DFT-r2SCAN predicts that an In atom (bonded to 6 O; 3.57 Å from the defect) at an O vacancy with one H 3.3 Å away (charge -1; as H on metal; the missing O was bonded to 2 Ga and 1 Zn; the metals nearest to the vacant site are Ga at 1.6 Å, In at 2.0 Å, Ga at 2.2 Å, Zn at 3.3 Å and In at 3.7 Å) in amorphous phase of In-Ga-Zn-O with 10:1:1 cation stoichiometry (remark: not checked against measurements; a learned potential made the glass; it may ionize in a larger cell; metals trap two of the electrons, and in HSE06 such forms are almost never as stable as charge +1; includes a lasting rearrangement of the glass; without the cell's charged background, about 0.2 eV higher per unit of positive charge; with the core hole its sign may differ) has an In 1s binding energy shift in the initial-state approximation, relative to the In mean in the pristine film of -0.31 eV and a defect-induced initial-state shift in the In 1s binding energy of the same atom of -0.07 eV.
DFT-r2SCAN predicts that an In atom (bonded to 6 O; 2.68 Å from the defect) at interstitial H (charge +1; as a hydroxyl; nearest metals In at 2.6 Å, In at 2.7 Å, In at 3.0 Å, In at 3.1 Å and In at 3.1 Å) in amorphous In-Zn oxide (In:Zn = 2:1) (remark: not checked against measurements; a learned potential made the glass; includes a lasting rearrangement of the glass; without the cell's charged background, about 0.2 eV higher per unit of positive charge; with the core hole its sign may differ) has an In 1s binding energy shift in the initial-state approximation, relative to the In mean in the pristine film of -0.13 eV and a defect-induced initial-state shift in the In 1s binding energy of the same atom of 0.14 eV.
DFT-r2SCAN predicts that an In atom (bonded to 5 O; 3.29 Å from the defect) at interstitial H (charge +1; as a hydroxyl; nearest metals In at 2.5 Å, In at 2.6 Å, In at 2.6 Å, In at 2.7 Å and Ga at 2.8 Å) in amorphous phase of In-Ga-Zn-O with 4:1:1 cation stoichiometry (remark: not checked against measurements; a learned potential made the glass; without the cell's charged background, about 0.2 eV higher per unit of positive charge; with the core hole its sign may differ) has an In 1s binding energy shift in the initial-state approximation, relative to the In mean in the pristine film of 0.11 eV and a defect-induced initial-state shift in the In 1s binding energy of the same atom of 0.07 eV.
DFT-r2SCAN predicts that an In atom (bonded to 5 O; 3.30 Å from the defect) at interstitial H (charge +1; as a hydroxyl; nearest metals Ga at 2.3 Å, In at 2.7 Å, Ga at 3.1 Å, In at 3.3 Å and Ga at 3.3 Å) in a-InGaO (In:Ga = 1:2) (remark: not checked against measurements; a learned potential made the glass; without the cell's charged background, about 0.2 eV higher per unit of positive charge; with the core hole its sign may differ) has an In 1s binding energy shift in the initial-state approximation, relative to the In mean in the pristine film of 0.08 eV and a defect-induced initial-state shift in the In 1s binding energy of the same atom of 0.14 eV.